crystal, theory, net spin moment [μ_B/atom]
orthorhombic silicon diarsenide, vdW-DF-cx, 0.00